Simulation summary

ωB97M-V//ωB97X-D3(BJ) run on gas-phase dissociation Se(vinyl)Cl⁺ → Se(vinyl)⁺ (rearranged) + Cl (remark: not checked against measurements; a ground state's spin is unsure) finished: dissociation energy at 0 K = 2.53 eV
PBEsol on HSE06 geometries run on quartz (silica) in P3_221, Cu at an interstitial site, charge 0, spin 1/2, about C2 symmetry, nucleus: Cu with 2 O at 2.15 to 2.16 Å and 1 Si at 2.33 Å, part of the defect and with the most spin (remark: this charge is never the stable one) finished: net spin on the atom (in its Voronoi cell) = 0.356 electrons
DD-r2SCAN run on beta-Si3N4 in P63/m, interstitial N, net spin 0 μB at charge +1 and 1 μB at charge 0 (remark: such barriers missed their lab check, and real ones can be far lower) finished: classical capture barrier from the configuration-coordinate curves (hole capture at charge 0) = 0.08 eV, Marcus capture barrier (hole capture at charge 0) = 0.05 eV
ωB97M-V without VV10//ωB97X-D3(BJ) run on gaseous SiF(NCO), name: fluoro(isocyanato)silicon (remark: not checked against measurements) finished: mean static electronic polarizability = 7.57 Å³
r2SCAN ΔSCF on r2SCAN+rVV10 geometries run on bare a-InGaZnO4 surface, F atom (in a molecule with no bond to the surface; bonded to Cl; 2.0 Å above the adsorbate-free surface's top heavy atom) of intact adsorbed ClF3, surface coverage 0.86 nm⁻² (remark: not checked against measurements; one small patch, and a learned potential made the glass; partly dissociated, with a bond stretched by over 18%; at best metastable, as a reacted form is lower; less sure, as electrons probably drifted into a level that the hole pulls down; a charge-transfer final state, so the main line may lie higher) finished: core-level F 1s binding-energy shift (relative to F bonded to Cl in gaseous ClF3, 1.61 Å from its heavy neighbour) = -4.08 eV, final-state (screening) part of the F 1s shift (relative to F bonded to Cl in gaseous ClF3, 1.61 Å from its heavy neighbour) = -2.62 eV
HSE06 on r2SCAN geometries run on amorphous In-Ga-Zn oxide (In:Ga:Zn = 2:2:1), O atom (bonded to 2 In and 1 Ga; 2.74 Å from the defect) at interstitial H (charge -1; as a hydroxyl; nearest metals Zn at 2.5 Å, In at 2.6 Å, In at 2.6 Å, Zn at 2.9 Å and Ga at 3.0 Å) (remark: such values missed their lab check; a learned potential made the glass; metals trap two of the electrons, and in HSE06 such forms are almost never as stable as charge +1; includes a lasting rearrangement of the glass) finished: quadrupole coupling C_Q of ¹⁷O = 5.28 MHz
DD-RSH-CAM run on α-germanium telluride, Co substitutional on Ge (remark: this method missed its lab check) finished: only stable charge = 0.00 e
rev-vdW-DF2//r2SCAN+rVV10 run on a-Al2O3 with an OH site density of 7.2 sites/nm², reaction O-H* + Mo(PhEt)2 → O-Mo(PhEt)(PhEt·H)* (Mo(PhEt)2 = bis(ethylbenzene)molybdenum) at a full inhibitor layer of butylphosphonic acid (bound by BuPO3H2 + OH* → PC4H10O3* + H2O; 5.4 per nm²), A = 1.11 nm² per cell (remark: not checked against measurements; a surface atom is drawn up, over an unknown barrier; from a constrained structure, not a true saddle; one patch of a glass that a learned potential made; the reference layer relaxed to a lower form; the slab has a lower form) finished: transition-state energy (relative to the separated reactants) = 15.89 eV, shift of the transition-state energy by the inhibitor (inhibited less uninhibited surface, each at its best site) = 15.43 eV